Computed values

With MACE-MPA-0+D3(BJ) (machine-learned potential), we obtain for Li2Mg2CO (#160) (remark: without LO-TO splitting) a highest phonon wavenumber at q = 0 (without LO–TO splitting) of 577 cm^-1.
With DFT (PBEsol), we obtain for ordered Ga0.25Al0.75N (#8) (under biaxial strain of +2.4% in the (001) plane) a lattice parameter a of 11.72 Å, a lattice constant b of 3.205 Å, a c-axis length of 5.379 Å, a theoretical density of 3.895 g cm⁻³, a ⟨d_NN⟩ of 1.910 Å and a min. Al–1NN distance of 1.898 Å.
With SevenNet-l3i5+D3(BJ) (machine-learned potential), we obtain for In3Ga2AlN6 (indium gallium aluminum nitride) (#8) an atomic volume of 13 Å³/atom.
With DFT (PBEsol), we obtain for Sc2InAlN4 (scandium indium aluminum nitride) (#10) a frequency of the lowest Γ-point optical mode (negative values denote imaginary frequencies) of 147.7 cm^-1, a direction-averaged optical dielectric constant of 8.498 and a polarization-averaged long-wavelength refractive index of 2.915.
With DFT (PBE), we obtain for Ni2CuAs (nickel copper arsenide) (#165) a maximum spin magnetic moment on a single atom of 0.000 μB.
Calculations on ScGe2SbTe5 (#156) with rVV10 yield a lattice parameter a of 4.285 Å, a c-axis length of 17.27 Å, a theoretical density of 5.745 g cm⁻³ and a ⟨d_NN⟩ of 2.964 Å.
With DFT (PBEsol), we obtain for KCo2Se2 (potassium cobalt selenide) (#139) (at 1.5 GPa) a total magnetic moment per atom of 0.4 Bohr magnetons per atom.
With DFT (PBEsol), we obtain for Al5PAs4 (R3m) (+0.5% biaxial strain in the (0001) plane) a directionally averaged hole effective mass (harmonic mean) of 0.257 mₑ, a strain energy of 0.534 meV per atom and a ⟨σ_∥⟩ (tension positive) of 0.806 GPa.